Simulation summary

Q: What does PBE give for the (010) surface of InGa2P3 [Imm2] (5.9 Å film)?
A: The valence band maximum below the vacuum level is 5.30 eV.